Calculated properties

* Y₂Sc₃ [No. 139], hafnium on the scandium site (Hf_{Sc}) (next to 8 Sc and 4 Y), substitution level 1/15: DFT-HSE06 density of states within about 0.4 eV of the Fermi level 1.315 states/eV per atom
* Ni₆Ga₈Al [No. 148], germanium on the gallium site (Ge_{Ga}) (6-fold site), substitution level 1/16: HLE17 density of states within about 0.4 eV of the Fermi level 0.278 states/eV per atom
* YFeRuAsP [No. 5]: PBEsol+DMFT largest lasting moment of a d shell in the paramagnet 0.220 μB, largest instantaneous moment of a d shell 1.706 μB, mass enhancement of the quasiparticles 1.228
* CrPd₂O₆, neutral vacancy on the oxygen sublattice (V_{O}) (next to 1 Cr and 2 Pd) in a sheet, 27-site supercell: HSEsol (remark: doubtful: the run may have ended in a false, metastable or unconverged electronic or spin state) ionization energy 8.3 eV
* (110) Mg₂AuAg surface [No. 225], 11.5 Å thin film: EAM (force field) surface energy 0.7 J/m2
* Ru5RhPt2 [P3m1], (11-20) surface, 6.8 Å film: DFT-r2SCAN surface energy 3.0 J/m2
* orthorhombic potassium metaniobate, ruthenium on the niobium site (Ru_{Nb}), substitution level 1/8: DFT-PBEsol substitution energy 6.9 eV
* (001) WIr₈ surface [No. 139], 3.8 Å thin film: DFT-HSE06 (remark: doubtful) density of states within about 0.2 eV of the Fermi level 1.202 states/eV per atom
* GeZrSSe₃ [No. 1]: r2SCAN+rVV10 volume 25 Å³/atom
* LaSc₂Al₃, thin film exposing the (110) face, slab thickness of about 12 Å, indexed in the ordered cell, Al atoms nearest the surface replaced with Zn: DFT-HSE06 work function 3.4 eV
* CaLaCo₄Ge₄ [No. 123], yttrium on the lanthanum site (Y_{La}), substitution level 1/4: DFT-HSE06 substitution energy -0.2 eV
* CaMg2Cu2 [Cmc21], (110) surface, 8.1 Å film: DFT-r2SCAN calculated band gap 0.0 eV
* NbW3Se5Te3 [P3m1], neutral Se vacancy (site 1 of 5), 36-atom cell, from the pure elements: PET-OMAD-S (machine-learned potential) (remark: doubtful: it includes the strain energy of another functional's geometry) defect formation energy 3.5 eV
* Cu₃Nb₂O₈ [No. 2], tungsten on the niobium site (W_{Nb}), substitution level 1/4: r2SCAN+D3(BJ) (remark: not the ground state; doubtful: it includes the strain energy of another functional's geometry) substitution energy 1.6 eV
* Y2PdAg [Fm-3m]: r2SCAN+rVV10 density of states within about 0.4 eV of the Fermi level 0.642 states/eV per atom
* (001) scheelite-type rubidium perrhenate surface, 6.5 Å thin film: DFT-PBEsol calculated smallest direct gap 4.360 eV
* MgZnGa [No. 187], indium on the zinc site (In_{Zn}), substitution level 1/12: DFT-HSE06 density of states within about 0.4 eV of the Fermi level 0.252 states/eV per atom
* (110) Sc₃CoZn₂ surface [No. 123], 4.5 Å thin film: DFT-PBEsol mean distance to the nearest neighbour 2.586 Å, distance between the film's outermost nuclei 2.317 Å, shortest distance between two atoms 2.439 Å
* (001) V₂MnPd₈ surface [No. 12], 11.7 Å thin film: DFT-PBEsol (remark: doubtful) calculated band gap 0.0 eV
* (110) Ni₈P surface [No. 139], 10.3 Å thin film: HSE12s (remark: doubtful: the cells may be in different spin or electronic states, so their differences needn't come from the stated change) net moment 0.9 μB/atom
* TiNbCSn [P-3m1], neutral Ti-on-Nb antisite, 32-atom cell, from the pure elements: OFR2 (remark: doubtful: it includes the strain energy of another functional's geometry) defect formation energy -0.7 eV
* HfPbS₂Te₂, nanosheet: WC work function 5.8 eV
* MnVB6 [Cm]: DFT-r2SCAN net moment 0.2 μB/atom
* monoclinic yttrium sesquioxide, arsenic on the oxygen site (As_{O}) (site 5 of 5), substitution level 1/18: DFT-HSE06 calculated widest gap near the Fermi level 2.175 eV, calculated gap between filled and empty levels 1.527 eV, net spin moment of the cell 1 μB, largest spin moment on one atom 0.444 μB; vs expt.: undoped Y2O3 (Ia-3): band gap 5.6 eV (approximate value)
* BaSrCaTcO₆ [No. 82]: DFT-PBEsol volume 14 Å³/atom
* Mn₂HfWO₈ [No. 65], sulfur on the oxygen site (S_{O}) (next to 2 Mn and 1 W), substitution level 1/16: DFT-PBEsol (remark: not the ground state) lattice constant a 6.708 Å, lattice constant b 6.959 Å, lattice constant c 6.029 Å, mean distance from the doped site to its 3 nearest neighbours 2.256 Å, change in volume per atom 4.139 %
* Ti₂TaFe [No. 123]: BEEF-vdW (remark: doubtful: it includes the strain energy of another functional's geometry) energy of formation -0.2 eV/atom
* (10-10) Ca₃Pd₂Ga₃Ge surface [No. 189], 18.8 Å thin film: DFT (LDA) density of states within about 0.2 eV of the Fermi level 0.370 states/eV per atom
* ZrS (zirconium monosulfide) [No. 129], scandium on the zirconium site (Sc_{Zr}), substitution level 1/16: PET-OMAD-S (machine-learned potential) substitution energy -0.7 eV
* Li₂O (dilithium oxide) [No. 225], (311) face, 9.7 Å thin film: DFT-HSE06 ionization energy 5.1 eV
* Cd₃In₂O₆ [No. 160], phosphorus on the oxygen site (P_{O}) (site 3 of 6), 5.56% P substitution: B3LYP calculated widest gap near the Fermi level 1.179 eV, calculated gap between filled and empty levels 1.179 eV, net spin moment of the cell 1 μB, largest spin moment on one atom 0.419 μB
* (100) MgTi₂Pt₂ surface [No. 127], 3.8 Å thin film: r2SCAN+SOC surface energy 2.0 J/m2